Computed values

Within r²SCAN + defect scattering theory, the rearranged defect that replaces one Al with Cl in Al6Re (Cmcm) (remark: not checked against measurements; only the initial slope, as a whole at.% may add far less; less reliable, as a host atom has left its site) is found to have an orientationally averaged specific residual resistivity (dilute limit) of 66.6 μΩ cm per at.%, an a-axis residual resistivity per atomic percent in the dilute limit of 107 μΩ cm per at.%, a b-axis residual resistivity per atomic percent in the dilute limit of 47.0 μΩ cm per at.% and a dilute-limit defect resistivity per at.% for current along c of 45.4 μΩ cm per at.%.